Simulation summary

At the hybrid DFT (HSE06) level, InAlO3 (10-12) [P63/mmc, hexagonal] (outermost layer a half layer of O, subsurface AlO, from the bulk band edges) shows a valence band maximum below the vacuum level of 8.9 eV.